* monoclinic Cs2KSb2 (C2/c, No. 15): r²SCAN+rVV10 total DOS at the Fermi energy calculated with SOC 0.34 per eV per atom
* monoclinic strontium carbonate (P21/m, No. 11): DFT (r2SCAN) conduction-band density-of-states effective mass 2.6 mₑ, NC (300 K) 1.1e+20 per cm³, energy separation between the two lowest conduction bands 0.52 eV, effective mass of holes 2.1 mₑ, hole density-of-states effective mass 2.8 mₑ, 300 K effective density of valence-band states NV 1.2e+20 per cm³
* La3Pd2Ga3 (P-62m): DFT (r2SCAN) Vzz(La) -7.30 ×10²¹ V/m², electric field gradient asymmetry η at the lanthanum nucleus 0.57, La NQCC (absolute value) 36.4 MHz, max. NQR freq. (La) 7.52 MHz, Vzz(Pd) 13.5 ×10²¹ V/m², electric field gradient asymmetry η at the palladium nucleus 0.00
* rhombohedral Ba8RhAs3Cl4 (R-3m, No. 166): r²SCAN+rVV10 conduction-band density-of-states effective mass 2.0 mₑ, NC (300 K) 7.1e+19 per cm³, energy separation between the two lowest conduction bands 0.00 eV, effective mass of holes 4.3 mₑ, hole density-of-states effective mass 11 mₑ, 300 K effective density of valence-band states NV 8.9e+20 per cm³
* monoclinic Zr2Mn4Al3C3 (C2/c, No. 15): DFT (r2SCAN) single-crystal elastic constant C11 307 GPa, single-crystal elastic constant C12 53.9 GPa, single-crystal elastic constant C13 62.0 GPa, single-crystal elastic constant C22 302 GPa, single-crystal elastic constant C23 59.5 GPa, single-crystal elastic constant C33 269 GPa
* monoclinic Ba2PtBi2 (C2/m, No. 12): r²SCAN+rVV10 reflectance at a wavelength of 450 nm 37 %, reflectance at a wavelength of 550 nm 35 %, reflectance at a wavelength of 633 nm 36 %, reflectance at a wavelength of 650 nm 35 %
* orthorhombic Sc3Ag2C (Cmmm, No. 65): DFT (r2SCAN) (remark: metallic, and in good metals electrons carry most of the heat) bulk-to-shear modulus ratio 3.20, longitudinal sound velocity 4.80 km/s, speed of sound (transverse waves) 2.26 km/s, mean acoustic wave velocity 2.54 km/s, Debye temperature 289 K, minimum lattice thermal conductivity 0.76 W/mK
* monoclinic CaYCo (C2/m, No. 12): DFT (r2SCAN) Vzz(Co) -3.68 ×10²¹ V/m², electric field gradient asymmetry η at the cobalt nucleus 0.45, Co NQCC (absolute value) 37.4 MHz, max. NQR freq. (Co) 7.84 MHz
* cubic Ba2NbWO6 (Fm-3m, No. 225): hybrid DFT (HSE06) calculated band gap Eg 0.3 eV
* monoclinic Na3Nd2ErS6 (C2/m, No. 12): DFT (r2SCAN) avg. Bader vol. (Na) 9.5 Å^3, avg. Bader vol. (Nd) 18.8 Å^3, avg. Bader vol. (Er) 14.9 Å^3, avg. Bader vol. (S) 33.9 Å^3
* trigonal AcAuSbH (P3m1, No. 156): r²SCAN+SOC hole-band spin splitting 20 meV, linear-in-k valence-band spin-splitting parameter 0.54 eV Å, spin splitting of the conduction band 4 meV, spin-splitting strength α in the conduction band 0.27 eV Å
* monoclinic SrPuH2Cl8 (C2/m, No. 12): r²SCAN+rVV10 conduction-band density-of-states effective mass 18 mₑ, NC (300 K) 1.9e+21 per cm³, E(next same-spin CB) − E(lowest CB) 0.35 eV, separation between Ec↑ and Ec↓ 1.00 eV, effective mass of holes 8.3 mₑ, hole density-of-states effective mass 4.3 mₑ